Calculated properties

formula & space group & case & theory & result \\
\hline
Sc-Al compound Sc2Al & No. 139 & NM calculation & DFT (r2SCAN) & formation energy per atom -0.31 eV atom⁻¹ \\
PbBr2 & Pbcn & - & HSEsol & net spin moment 0.00 μB/atom \\
niobium nickel telluride NbNi5Te2 & No. 139 & compare: mixture & DFT (LDA) & V_LDA 15.36 Å3/atom; LDA formation energy -0.272 eV atom⁻¹ \\
Ba3Ag3Sb2As & No. 155 & - & DFT (r2SCAN) & formation energy per atom -0.90 eV atom⁻¹ \\
Rb4OI2 & No. 139 & - & DFT (r2SCAN) & mean atomic volume 40.3 Å3/atom \\
BaAlGeBi & No. 139 & - & DFT (r2SCAN) & formation energy per atom -0.57 eV atom⁻¹ \\
Pb2Fe5O9 & C2/m & - & r2SCAN+U & mass per unit volume 6.03 g/cm^3; energy relative to competing phases 62 meV/atom \\
sodium gold phosphide NaAu2P3 & No. 15 & start: r²SCAN & G₀W₀@r2SCAN & min. E_g^dir (G0W0, r2SCAN start) 1.33 eV; E_g,dir − E_g (G0W0 on r2SCAN) 0.25 eV \\